Simulation summary

optB88-vdW//r2SCAN+rVV10 run on amorphous HfO₂ surface bearing 6.7 OH groups per nm², reaction O-[C3H9Si]* + GaMe3 → O-GaMe2* + [C3H9Si]Me (GaMe3 = trimethylgallium) at a full inhibitor layer of (dimethylamino)trimethylsilane (bound by SiMe3(NMe2) + H* → SiC3H9* + C2H7N; 2.5 per nm²), A = 1.19 nm² per cell (remark: not checked against measurements; one patch of a glass that a learned potential made) finished: apparent activation energy relative to the separated reactants = 1.69 eV, reaction barrier from the adsorbed state = 2.40 eV, ΔE, separated reactants → adsorbed products = -0.50 eV, net reaction energy with reactants and products at infinite separation = 0.16 eV
optB88-vdW//r2SCAN+rVV10 run on bare (100) face of TiN, reaction MoO2Cl2 → MoO2Cl* + Cl* at a full inhibitor layer of iodoethane (bound by EtI → C2H5* + I*; 1.7 per nm²), less one molecule per cell,, A = 1.78 nm² per cell (remark: not checked against measurements; its electronic state is in doubt) finished: ΔE, separated reactants → adsorbed products = -3.13 eV